DFT results

With DFT-r2SCAN, we obtain for EuBO3 [P-1] a bulk over shear modulus of 2.00, a longitudinal sound speed of 5.25 km/s, a transverse sound speed of 2.87 km/s, a mean sound speed of 3.20 km/s, a Debye temperature of 419 K and a minimum lattice thermal conductivity of 1.2 W/(m K).
Calculations on BiGa4Au3Ba2 [P-4m2, #115] with DFT-r2SCAN yield a unscreened plasma energy of free electrons of 3.38 eV, a least unscreened plasma energy over polarisations of 1.87 eV, a lowest plasmon of 11.25 eV, a plasmonic quality −ε1/ε2 at 633 nm of 0.19, a sunlight absorbed by an opaque piece of 38 % and a daylight through a 10 nm film of 25 %.
With r²SCAN+U+rVV10 shifted to the HSE06 gap, we obtain for RbKFe2Br8 [P-1] a refractive index at long wavelengths of 1.81, an electronic permittivity of 3.29, a refractive index at 589 nm of 1.92, a birefringence at long wavelengths of 0.032, a birefringence at 589 nm of 0.041 and a Abbe number of 8.2.
With DFT-r2SCAN, we obtain for NbHfC [Pmn2_1, #31] an interband ε2 (0.5 eV) of 32, an interband ε2 (0.75 eV) of 29, an interband ε2 (1 eV) of 26, an interband ε2 (1.25 eV) of 22, an interband ε2 (1.5 eV) of 20 and an interband ε2 (2 eV) of 16.
Calculations on Na2CaCeSe4 [P2/m] with r²SCAN+rVV10 yield a mean Bader basin volume (Na) of 9.7 Å³, a mean Bader basin volume (Ca) of 13.7 Å³, a mean Bader basin volume (Ce) of 19.5 Å³ and a mean Bader basin volume (Se) of 38.8 Å³.
Calculations on NiCrTa [Amm2, #38] with DFT-r2SCAN yield a resistivity times mean free path along worst axis of 20.2 ×10⁻¹⁶ Ω m² and a spin polarisation of current of 19 %.
Calculations on IrY4Cl5 [C2/m, #12] with r²SCAN+rVV10 yield a states at the Fermi level of 0.35 per eV per atom.
Calculations on VIr [Cmmm] with DFT-r2SCAN yield a unscreened plasma energy of free electrons of 3.46 eV, a least unscreened plasma energy over polarisations of 2.98 eV, a lowest plasmon of 12.74 eV, a sunlight absorbed by an opaque piece of 37 %, a daylight through a 10 nm film of 9 % and a width of hyperbolic range of 0.00 eV.
Calculations on Np2SrCsO7 [C2/m, #12] with r²SCAN+U yield a nearest neighbours (Np–O) of 1.86 Å, a nearest neighbours (Sr–O) of 2.64 Å and a nearest neighbours (Cs–O) of 3.11 Å.
With r²SCAN+U, we obtain for FeNaF3 [Cmcm, #63] an elastic constant (C11) of 122 GPa, an elastic constant (C12) of 46.9 GPa, an elastic constant (C13) of 34.9 GPa, an elastic constant (C22) of 92.7 GPa, an elastic constant (C23) of 50.1 GPa and an elastic constant (C33) of 138 GPa.
Calculations on SrCoRuSi2 [I-4m2] with DFT-r2SCAN (remark: metallic, and in good metals electrons carry most of the heat) yield a bulk over shear modulus of 1.22, a longitudinal sound speed of 5.47 km/s, a transverse sound speed of 3.42 km/s, a mean sound speed of 3.77 km/s, a Debye temperature of 432 K and a minimum lattice thermal conductivity of 1.0 W/(m K).
Calculations on ThS3 [P2_1/m, #11] with DFT-HSE06 yield a calculated band gap of 2.8 eV.
With DFT-r2SCAN, we obtain for Zr3Pt2CuAl3 [P-62m] an absorption of a small sphere in water (400 to 700 nm) of 15 μm²/μm³ and an absorption of a small sphere in water (700 to 1350 nm) of 3.7 μm²/μm³.
Calculations on Zn2KRbSb2 [P-3m1, #164] with r²SCAN+rVV10 yield a mean Bader basin volume (Rb) of 30.1 Å³, a mean Bader basin volume (K) of 22.6 Å³, a mean Bader basin volume (Zn) of 23.0 Å³ and a mean Bader basin volume (Sb) of 45.6 Å³.
With r²SCAN+rVV10, we obtain for BiSb3Te6 [Cm, #8] an elastic constant (C46) of 9.6 GPa.
With r²SCAN+rVV10, we obtain for Ge2AsTe3 [Immm, #71] a states at Fermi level with spin-orbit coupling of 0.47 per eV per atom.